{"compound": "SnGeS2", "system": "two-dimensional (2D) nanosheet, on the lattice of SnGeSe2", "method": "MS2", "electron affinity χ [eV]": 3.8}
{"compound": "InSe", "system": "two-dimensional (2D) nanosheet", "method": "LDA", "electron affinity χ [eV]": 4.0}
{"compound": "CdH2O2", "system": "two-dimensional (2D) nanosheet", "method": "GGA-PBE", "electron affinity χ [eV]": 2.2}
{"compound": "Sn2SSe3", "system": "sheet", "method": "HSE06", "remark": "doubtful", "electron affinity χ [eV]": 4.9}
{"compound": "Sb2SeTe2", "system": "two-dimensional (2D) nanosheet, +1.2% biaxial strain in its plane", "method": "LDA", "remark": "doubtful", "electron affinity χ [eV]": 4.6}
{"compound": "MgSnO2", "system": "two-dimensional (2D) nanosheet, +3% uniaxial strain along a shortest lattice vector", "method": "GGA-PBE", "remark": "doubtful", "electron affinity χ [eV]": 1.3}
{"compound": "MoSe2", "system": "two-dimensional (2D) nanosheet, +1.5% biaxial strain in its plane", "method": "r²SCAN", "electron affinity χ [eV]": 4.3}
{"compound": "Ga2SeS", "system": "sheet, +1% biaxial strain in its plane", "method": "r²SCAN", "remark": "doubtful", "electron affinity χ [eV]": 3.9}
{"compound": "TaReS4", "system": "sheet", "method": "GGA-PBE", "electron affinity χ [eV]": 4.3}
{"compound": "InBi2SbS6", "system": "two-dimensional (2D) nanosheet", "method": "GGA-PBEsol", "remark": "doubtful", "electron affinity χ [eV]": 4.9}
{"compound": "ScTeCl", "system": "two-dimensional (2D) nanosheet, +1% uniaxial strain along a shortest lattice vector", "method": "LDA", "electron affinity χ [eV]": 5.1}
{"compound": "PbSrPI", "system": "two-dimensional (2D) nanosheet", "method": "PBE+D3", "remark": "doubtful", "electron affinity χ [eV]": 5.0}
{"compound": "Ga4N3Cl3", "system": "sheet, +1% uniaxial strain along a shortest lattice vector", "method": "LDA", "remark": "doubtful", "electron affinity χ [eV]": 4.6}
{"compound": "Ge3S2Se4", "system": "two-dimensional (2D) nanosheet, on the lattice of Sn3S2Se4", "method": "r²SCAN", "remark": "doubtful", "electron affinity χ [eV]": 6.1}
{"compound": "W2Se3S", "system": "sheet, +0.5% biaxial strain in its plane", "method": "HSE06", "remark": "doubtful", "electron affinity χ [eV]": 3.6}
{"compound": "GaTe", "system": "sheet", "method": "GGA-PBEsol", "electron affinity χ [eV]": 3.8}